RbBrF [#139]
functional: GGA-PBEsol
volume: 26.2 Å³ per atom

B2 cobalt aluminide [#221]
functional: GGA-PBEsol
lattice constant a: 2.830 Å
lab value: a = 2.854 Å (β)

Ca3Mg2Ga [C2/m], Cd substituting for Ga, 1 in 6
functional: GGA-PBEsol
density of states within about 0.4 eV of the Fermi level: 0.713 states/eV per atom

MoN (molybdenum mononitride) [#221], F-on-N substitution (FN), site fraction 1/12
functional: PBEsol+D3(BJ)-ATM
substitution energy: -1.77 eV

GaAlSb2 [Pmn21], (100) surface, 8.7 Å film
functional: HSE
computed band gap: 1.62 eV

Cu<sub>2</sub>SnTe<sub>3</sub> [#44], (010) surface plane, 6.4 Å thin film
functional: LDA
remark: doubtful: it includes the strain energy of another functional's geometry
surface energy: 0.44 J/m²

Ti2MoGe2Si4 [C222]
functional: GGA-PBEsol
bulk modulus: 165 GPa

FeCoNi<sub>3</sub> [#8]
functional: r²SCAN
bulk modulus: 209 GPa

CsRbTeSe [P3m1], As substituting for Te, 1 in 9
functional: HSE
substitution energy: 1.57 eV

NiAlSn [#216], neutral Sn vacancy (VSn), 24-atom host supercell, chemical potentials taken from the elemental phases
functional: r²SCAN
defect formation energy: 2.87 eV

TaV<sub>5</sub>W<sub>4</sub> [#123], (101) surface plane, 9.0 Å thin film
functional: r2SCAN+SOC
density of states within about 0.2 eV of the Fermi level: 0.966 states/eV per atom

SrMgCu<sub>2</sub>Ga<sub>2</sub> [#164], (11-20) surface plane, 6.4 Å thin film
functional: GGA-PBEsol
work function: 3.87 eV